Ti3ZrB2 (space group P-1, triclinic), -0.75% biaxial strain in the (100) plane
functional: PBEsol
density of states within about 0.4 eV of the Fermi energy: 0.760 states/eV per atom
energy difference ΔE with respect to the unstrained lattice: 1.584 meV atom⁻¹
mean in-plane stress σ∥ (positive = tensile): -2.521 GPa

Co4TaGe5 (space group P4/mmm, tetragonal)
functional: PET-OMat-S (machine-learned potential)
volume per atom: 13.3 Å3/atom